Calculated properties

the Bethe-Salpeter equation (on r2SCAN's bands) run on CsInO2 in P4/nmm, gap: HSE06 finished: BSE binding energy of the lowest singlet exciton = 0.385 eV, first bright exciton energy above S_1 = 88 meV, total oscillator strength f_tot of the first bright exciton = 0.44 per nm³, f_osc (first bright exciton, optimal polarization) = 0.7 per nm³, energy of the lowest singlet exciton relative to the lowest triplet = 58.0 meV